Simulation summary

We ran DFT (PBEsol) on a tin-for-indium substitution (Sn<sub>In</sub>) (next to 1 As and 3 Sb) in In<sub>2</sub>AlGaSb<sub>3</sub>As (#1) (substitution level 1/8) and found that its computed gap between filled and empty levels is 0.000 eV.
We ran DFT (LDA) on the (110) surface of WNi (#123) (t<sub>film</sub> = 9.3 Å) and found that its computed band gap is 0.00 eV.
As measured, NbN (phase not stated) has a work function of 3.92 eV. When the (10-10) surface of anti-NiAs-type NbN (t<sub>film</sub> = 7.6 Å) is calculated with DFT (PBE), the work function is 3.48 eV.
Experimentally, TiSi2 (Fddd) has a work function of 3.95 eV. We ran RPBE on the (001) surface of C54 TiSi<sub>2</sub> (t<sub>film</sub> = 6.4 Å) and found that its work function is 3.67 eV.